formula  space group  system  method  result
(110) zircon-type thulium vanadate surface  -  slab thickness = 7.5 Å  DFT (PBEsol)  average distance from each atom to its closest neighbor 1.795 Å; vertical distance between the film's topmost and bottommost nuclei 6.934 Å; closest atom–atom distance 1.695 Å
(101) tetragonal MoRu₃V₂ surface  P4/mmm  slab thickness = 11.1 Å  DFT (PBEsol)  average distance from each atom to its closest neighbor 2.476 Å; vertical distance between the film's topmost and bottommost nuclei 10.33 Å; closest atom–atom distance 2.335 Å
(010) monoclinic AlBa₂Zn₂ surface  C2/m  slab thickness = 4.9 Å  r2SCAN meta-GGA  average distance from each atom to its closest neighbor 2.832 Å; vertical distance between the film's topmost and bottommost nuclei 3.948 Å; closest atom–atom distance 2.394 Å
(100) tetragonal CaIr₂ScTa surface  I-4m2  slab thickness = 6.5 Å  r2SCAN meta-GGA  average distance from each atom to its closest neighbor 2.654 Å; vertical distance between the film's topmost and bottommost nuclei 4.493 Å; closest atom–atom distance 2.464 Å
monoclinic Ga₆SSeTe₄  Cm  2D sheet, 1-layer  r2SCAN+D3(BJ)  average distance from each atom to its closest neighbor 2.482 Å; thickness between the outermost atoms 5.513 Å; a-axis lattice constant 3.965 Å; lattice parameter b 22.71 Å
(110) tetragonal Ag₂BrCl surface  I-42d  slab thickness = 6.4 Å  r2SCAN meta-GGA  average distance from each atom to its closest neighbor 2.554 Å; vertical distance between the film's topmost and bottommost nuclei 4.997 Å; closest atom–atom distance 2.504 Å
(10-10) trigonal N₃Y₂Zr surface  P-3m1  slab thickness = 5.8 Å  r2SCAN meta-GGA  average distance from each atom to its closest neighbor 2.151 Å; vertical distance between the film's topmost and bottommost nuclei 4.526 Å; closest atom–atom distance 2.036 Å
Sr8Ag  I4/mmm  (100) surface, 13.7 Å film  r2SCAN meta-GGA  average distance from each atom to its closest neighbor 3.809 Å; vertical distance between the film's topmost and bottommost nuclei 12.96 Å; closest atom–atom distance 3.552 Å
(100) orthorhombic Ga₂MoTi₃ surface  Cmmm  slab thickness = 8.5 Å  r2SCAN meta-GGA  average distance from each atom to its closest neighbor 2.690 Å; vertical distance between the film's topmost and bottommost nuclei 6.499 Å; closest atom–atom distance 2.630 Å
(010) monoclinic alumina surface  P2₁/c  slab thickness = 18.0 Å  HSE06 hybrid DFT  average distance from each atom to its closest neighbor 1.777 Å; vertical distance between the film's topmost and bottommost nuclei 16.84 Å; closest atom–atom distance 1.672 Å
(10-10) trigonal HfN₂Ti surface  P-3m1  slab thickness = 6.2 Å  r2SCAN meta-GGA  average distance from each atom to its closest neighbor 2.034 Å; vertical distance between the film's topmost and bottommost nuclei 5.275 Å; closest atom–atom distance 1.909 Å
RuCu  -  (11-20) film, about 8 Å thick, with Co for the outermost Ru  DFT (PBEsol)  average distance from each atom to its closest neighbor 2.408 Å; thickness between the outermost atoms 6.068 Å; minimum distance d_min from a substitution site to any atom in the rest of the slab 2.329 Å
(001) monoclinic N₅Nb₃Ti₂ surface  C2/m  slab thickness = 14.5 Å  r2SCAN meta-GGA  average distance from each atom to its closest neighbor 2.073 Å; vertical distance between the film's topmost and bottommost nuclei 13.64 Å; closest atom–atom distance 1.907 Å
(001) orthorhombic Ca₃InMg surface  Cmcm  slab thickness = 8.2 Å  r2SCAN meta-GGA  average distance from each atom to its closest neighbor 3.312 Å; vertical distance between the film's topmost and bottommost nuclei 5.723 Å; closest atom–atom distance 3.264 Å
Ti4Mo  P21/m  (010) surface, 4.4 Å film  r2SCAN meta-GGA  average distance from each atom to its closest neighbor 2.489 Å; vertical distance between the film's topmost and bottommost nuclei 2.570 Å; closest atom–atom distance 2.457 Å
(100) monoclinic SeTi₂ surface  C2/m  slab thickness = 20.6 Å  r2SCAN meta-GGA  average distance from each atom to its closest neighbor 2.603 Å; vertical distance between the film's topmost and bottommost nuclei 18.41 Å; closest atom–atom distance 2.541 Å
(010) orthorhombic AlCa₂Si surface  Amm2  slab thickness = 19.9 Å  r2SCAN meta-GGA  average distance from each atom to its closest neighbor 2.822 Å; vertical distance between the film's topmost and bottommost nuclei 18.13 Å; closest atom–atom distance 2.457 Å
trigonal Pd₃S₈V₂  P-3m1  2D sheet, 2-layer slab  HSE06+D3  average distance from each atom to its closest neighbor 2.159 Å; thickness between the outermost atoms 14.88 Å; average spacing between neighboring layers 6.895 Å
(101) tetragonal Co₃TaTi₂ surface  P4/mmm  slab thickness = 8.2 Å  r2SCAN meta-GGA  average distance from each atom to its closest neighbor 2.425 Å; vertical distance between the film's topmost and bottommost nuclei 7.300 Å; closest atom–atom distance 2.365 Å
(110) monoclinic C₃Ti₂W₂ surface  C2/m  slab thickness = 8.7 Å  r2SCAN meta-GGA  average distance from each atom to its closest neighbor 2.056 Å; vertical distance between the film's topmost and bottommost nuclei 7.693 Å; closest atom–atom distance 1.966 Å
Mg3Au2Zn2  Cmmm  (100) surface, 10.1 Å film  r2SCAN meta-GGA  average distance from each atom to its closest neighbor 2.657 Å; vertical distance between the film's topmost and bottommost nuclei 8.662 Å; closest atom–atom distance 2.445 Å
(010) monoclinic Al₃CoTi₄ surface  Cm  slab thickness = 6.0 Å  r2SCAN meta-GGA  average distance from each atom to its closest neighbor 2.461 Å; closest atom–atom distance 2.215 Å
Ga2PAs  Pca21  (110) surface, 9.6 Å film  HSE06 hybrid DFT  average distance from each atom to its closest neighbor 2.363 Å; vertical distance between the film's topmost and bottommost nuclei 9.706 Å; closest atom–atom distance 2.254 Å
orthorhombic MoSSe₃W  Pmc2₁  2D sheet, 1-layer  HSE06+D3  average distance from each atom to its closest neighbor 2.447 Å; thickness between the outermost atoms 3.367 Å; a-axis lattice constant 3.237 Å; lattice parameter b 5.600 Å
(11-20) rhombohedral CoCu₃Pt₃ surface  R3m  slab thickness = 5.3 Å  DFT (PBEsol)  average distance from each atom to its closest neighbor 2.456 Å; vertical distance between the film's topmost and bottommost nuclei 4.139 Å; closest atom–atom distance 2.204 Å
(11-20) rhombohedral copper chromium disulfide surface  R3m  slab thickness = 6.9 Å  DFT (PBEsol)  average distance from each atom to its closest neighbor 2.233 Å; vertical distance between the film's topmost and bottommost nuclei 5.460 Å; closest atom–atom distance 2.181 Å
(110) tetragonal CuPd₂V surface  P4/mmm  slab thickness = 3.8 Å  r2SCAN meta-GGA  average distance from each atom to its closest neighbor 2.585 Å; vertical distance between the film's topmost and bottommost nuclei 1.962 Å; closest atom–atom distance 2.535 Å
(11-20) trigonal CdHgSSe surface  P3m1  slab thickness = 8.5 Å  DFT (PBEsol)  average distance from each atom to its closest neighbor 2.510 Å; vertical distance between the film's topmost and bottommost nuclei 7.037 Å; closest atom–atom distance 2.443 Å
MgZnS2  Pnma  (010) surface, 7.3 Å film  HSE06 hybrid DFT  average distance from each atom to its closest neighbor 2.320 Å; closest atom–atom distance 2.244 Å
(0001) rhombohedral CuGe₄Ni₂ surface  R-3m  slab thickness = 16.2 Å  r2SCAN meta-GGA  average distance from each atom to its closest neighbor 2.394 Å; vertical distance between the film's topmost and bottommost nuclei 14.51 Å; closest atom–atom distance 2.327 Å
ClHgTl  -  thin film exposing the (100) face, ca. 9 Å thick, in the ordered crystal's own setting, outermost Cl sites occupied by Br  DFT (PBEsol)  average distance from each atom to its closest neighbor 3.044 Å; thickness between the outermost atoms 6.919 Å; minimum distance d_min from a substitution site to any atom in the rest of the slab 2.990 Å
InMgZn  -  thin film exposing the (11-20) face, t ≈ 9 Å, outermost In atoms replaced with Tl  DFT (PBEsol)  average distance from each atom to its closest neighbor 2.833 Å; thickness between the outermost atoms 8.371 Å; minimum distance d_min from a substitution site to any atom in the rest of the slab 2.872 Å